DFT results

r²SCAN predicts that Ni2P3Zr2 [C2/m, monoclinic] has a small-sphere absorption in water over the 400–700 nm range of 14 μm²/μm³ and a small-sphere absorption in water over the 700–1350 nm range of 5.6 μm²/μm³.

r²SCAN predicts that Hf4CN [I41md] has a total DOS at the Fermi energy calculated with SOC of 0.43 per eV per atom and a cohesive energy E_c including the spin-orbit interaction of 7.13 eV atom⁻¹.